Calculated properties

Ga$_3$AlAs$_4$ (space group Pm, monoclinic), -1% biaxial strain in the (001) plane; PBEsol; lattice constant a 6.871 Å; lattice constant b 3.975 Å; lattice constant c 13.27 Å; density 4.912 g/cm³; mean distance to the nearest neighbour 2.443 Å; shortest distance from As to its first shell of neighbours 2.439 Å
TiTaVSi$_6$ (space group P2, monoclinic), +3% uniaxial strain along [010]; r²SCAN; lattice constant a 4.645 Å; lattice constant b 6.673 Å; lattice constant c 4.670 Å; density 5.921 g/cm³; mean distance to the nearest neighbour 2.566 Å; shortest distance from Ta to its first shell of neighbours 2.636 Å